Task: estimate the AM05 result for GdC2 [I4/mmm].
Answer: local spin moment on Gd 6.80 Bohr magnetons

As measured, SrS (Fm-3m) has a zone-centre TO phonon of 185 cm⁻¹.
Q: What does LDA give for rock-salt strontium sulphide [Fm-3m, cubic]?
A: The zone-centre transverse optical phonon frequency is 193 cm⁻¹.